{"compound": "Mn(CO)4⁻ formation by electron attachment to gas-phase MnCl(CO)4 with loss of a neutral chlorine atom", "method": "ωB97M-V//ωB97X-D3(BJ)", "remark": "not checked against measurements; far from the other functionals; the double hybrid and the other functionals disagree", "thermochemical threshold energy at 0 K [eV]": 2.08}
{"compound": "polar Pca2₁ orthorhombic Hf0.5Zr0.5O2", "system": "(001) layer under equibiaxial strain of +1%, one Hf16Zr16O64 special quasi-random cell, domain-wall-free switching through Pbcm with oxygen displaced across the cation layers", "method": "r2SCAN meta-GGA", "remark": "not checked against measurements", "switching barrier [meV per formula unit]": 168.3, "spontaneous polarization (half the charge switched along c) [μC/cm²]": 70.1}
{"compound": "Ru(CH2CHCH2)(cod) adsorbed on Ru(0001)", "system": "cod: 1,5-cyclooctadiene", "method": "RPBE//rev-vdW-DF2", "remark": "the same calculation in rev-vdW-DF2 missed its lab check", "formation energy (against Ru(s), CH4(g) and H2(g)) [eV]": 13.25}
{"compound": "atomic nitrogen on the bare RuAl(110) surface", "system": "θ = 1.00 nm⁻²", "method": "r2SCAN+rVV10", "net Bader charge on the adsorbate [e]": -1.16, "work function change on adsorption [eV]": 0.12, "magnitude of the adsorbate's Hirshfeld spin moment [μB]": 0.00}
{"compound": "Ga2O3 (amorphous)", "system": "Ga atom (bonded to 5 O; 3.86 Å from the defect) at an O vacancy holding one H (charge -1; as H on metal; the missing O was bonded to 4 Ga; nearest metals Ga at 1.2 Å, Ga at 1.5 Å, Ga at 3.2 Å, Ga at 3.4 Å and Ga at 3.4 Å)", "method": "r2SCAN meta-GGA", "remark": "not checked against measurements; a learned potential made the glass; metals trap two of the electrons, and in HSE06 such forms are almost never as stable as charge +1; without the cell's charged background, about 0.2 eV higher per unit of positive charge; with the core hole its sign may differ", "initial-state Ga 1s binding-energy shift (relative to its element's mean in the defect-free film) [eV]": 0.17, "initial-state Ga 1s binding-energy shift (relative to the same atom without the defect) [eV]": -0.07}
{"compound": "gas-phase dissociative electron attachment e⁻ + MoCp(CO)(NO) → MoCp(CO) + NO⁻", "method": "r2SCAN-D4//ωB97X-D3(BJ)", "remark": "not checked against measurements; a ground state's spin is unsure", "thermochemical threshold energy at 0 K [eV]": 3.43}
{"compound": "gas-phase ion-pair formation e⁻ + Si(vinyl)Cl → SiCl⁺ + C2H3⁻ + e⁻", "method": "ωB97M-V//ωB97X-D3(BJ)", "remark": "not checked against measurements", "thermochemical threshold energy at 0 K [eV]": 10.08}
{"compound": "Sb substituting for Si at the Σ9 (221)[1-10] symmetric tilt grain boundary in fluorite CoSi2", "system": "substituting on the most compressed Si site, one solute atom per 1.27 nm²", "method": "r2SCAN meta-GGA", "remark": "not checked against measurements", "segregation energy from a substitutional site in bulk CoSi2 (negative if bound) [eV]": 0.60}
{"compound": "Cu2O(100) model of the Cu native oxide, with 5.6 bridging OH sites per nm²", "system": "butanal adsorbed, surface cell area 1.43 nm²", "method": "r2SCAN+rVV10", "change in the cell's dipole moment on adsorption (positive if its positive end points outward) [e Å]": 0.18, "zero-point correction to the adsorption energy [eV]": 0.04, "harmonic entropy of adsorption (250 °C, 1 bar) [J/(mol K)]": -164}
{"compound": "Si", "system": "interstitial carbon atom (C(i)), charge 0, C2v symmetry, local vibrational mode: the 2nd highest of 2, mainly a stretch of Si-C", "method": "r2SCAN meta-GGA", "isotope shift of the harmonic wavenumber (¹³C in place of ¹²C at the defect's C) [cm-1]": -26.8, "isotope shift of the harmonic wavenumber (³⁰Si in place of ²⁸Si at a Si 1.73 Å from the defect's C) [cm-1]": -7.9}
{"compound": "gas-phase dissociation c-C4H2F4 → C4H2F3 (SMILES F[C]1C=CC1(F)F) + F", "system": "parent molecule: 3,3,4,4-tetrafluorocyclobutene", "method": "r2SCAN-D4//ωB97X-D3(BJ)", "remark": "not checked against measurements", "bond dissociation energy at 0 K [eV]": 4.68}
{"compound": "aqueous-phase Si–N bond rupture by HF at a corner SiF-NH linkage (silicon nitride modelled as a Si4(NH)6 cage with H on its other corners)", "system": "1 M etchant, 3 more waters treated explicitly, associative channel", "method": "LC-ωPBE-D3(BJ)/SMD//B3LYP-D4", "remark": "this method missed its lab check; in ωB97M-V/SMD it lies below a neighboring minimum, so is no barrier from that side", "Gibbs energy of the second transition state relative to the separated reactants (Si-N breaks, 25 °C) [kJ/mol]": -51.7}